DFT results

crystal, symmetry, functional, result
Y5Se5S2, "C2/m, no. 12", r2SCAN+rVV10, heat of formation -2.26 eV/atom
AgCdInS3, "Cm, no. 8", r2SCAN-L, mean absolute chemical shielding of ¹¹³Cd 3172 ppm; site-to-site variation in ¹¹³Cd isotropic magnetic shielding 0 ppm
NaSbP2S6, "P2_1, no. 4", r2SCAN+rVV10, bulk modulus B_0 22 GPa
Li3ScMg4, "Im-3m, no. 229", r2SCAN, heat of formation 0.04 eV/atom